- hafnium silicate (I4_1/amd, tetragonal), substitutional Sn impurity at the Hf site, in its lowest form at each charge: DD-r2SCAN (remark: not checked against measurements) lowest diagonal component of the elastic dipole tensor in its principal axes, for charge state -2 and a Fermi level at the valence band edge (positive if it swells the crystal) 27.7 eV, intermediate principal value of the elastic dipole tensor (positive = expansive) for charge state -2, Fermi level at the VBM 27.7 eV, largest principal value of the elastic dipole tensor in charge state -2 with the Fermi level at the VBM (positive for lattice expansion) 30.6 eV